First-principles data

Compound & Symmetry & Case & Method & Remark & Strain energy [meV atom⁻¹] & ⟨σ$_∥$⟩ (tension positive) [GPa] \\
\hline
SnGeSeTe & R3m & -3% biaxial strain in the (0001) plane & MACE-MPA-0 (machine-learned potential) & doubtful: it relaxed to a cell whose proportions differ from the given one's by over 8% & 8.051 & -1.506 \\
ordered Mg$_{0.4}$Zn$_{0.6}$O & No. 44 & ε$_{biax}$ = +1% in the (010) plane, all other strains zero & rigid-ion Morse (force field) & - & 2.249 & 2.980 \\